Calculated properties

According to rVV10, TaNbO2Br4I2 (Cm) (+0.8% uniaxial strain along [001]) has a lowest optical phonon at the zone centre (negative if imaginary) of -88.94 cm⁻¹.

According to PET-OMAD-S (machine-learned potential), YNbO$_{4}$ (P2/c, monoclinic) has a lowest optical phonon at the zone centre (negative if imaginary) of 139.0 cm⁻¹, a mean lattice thermal conductivity at 300 K of 5.811 W/(m K) and a mean lattice thermal conductivity at 300 K with a single isotope of each element of 5.813 W/(m K).